Calculations on trigonal NaAlTe2 in P-3m1 with DD-r2SCANH yield a theoretical VBM–CBM gap of 1.48 eV.
Calculations on triclinic C2H7N3O2 in P-1 (2 GPa) with rev-vdW-DF2 yield a theoretical VBM–CBM gap of 3.61 eV.
With HSE06 hybrid DFT, we obtain for monoclinic Al2TaNbO8 in P2 a theoretical VBM–CBM gap of 4.86 eV.
With HSE06 hybrid DFT, we obtain for tetragonal Ta2Ru4CoNi in P4/mmm (-1% [001] uniaxial strain) a theoretical VBM–CBM gap of 0.00 eV.